First-principles data

Q: What does r2SCAN+rVV10 give for an unsupported (101) nanosheet comprising 5 cationic layers of t-Hf0.5Zr0.5O2 (P42/nmc) (indexed on a 3.6 × 3.6 × 5.2 Å cell, Hf and Zr in alternate planes, at +1.5% biaxial strain, bare) (remark: not checked against measurements; it may have no barrier to the lower form; only metastable)?
A: The average bond length of 2-fold coordinated O at the negative polar surface is 2.03 angstrom, the average Bader charge of O bonded to 2 cations at the negative polar face is -1.28 e, the average bond length of 3-fold coordinated O at the negative polar surface is 2.17 angstrom, the average Bader charge of O bonded to 3 cations at the negative polar face is -1.35 e, the average bond length of 4-fold coordinated O at the negative polar surface is 2.21 angstrom and the average Bader charge of O bonded to 4 cations at the negative polar face is -1.33 e.

Q: What does r2SCAN+rVV10 give for a free-standing (100) slab of monoclinic (P21/c) HfO2 with 5 cation layers (bare) (remark: not checked against measurements)?
A: The mean bond distance from O to its 2 nearest-neighbor cations at the surface where the vacuum level is lower is 2.03 angstrom, the mean Bader partial charge of O with cation coordination number 2 at the lower-vacuum-level termination is -1.27 e, the mean bond distance from O to its 3 nearest-neighbor cations at the surface where the vacuum level is lower is 2.07 angstrom and the mean Bader partial charge of O with cation coordination number 3 at the lower-vacuum-level termination is -1.29 e.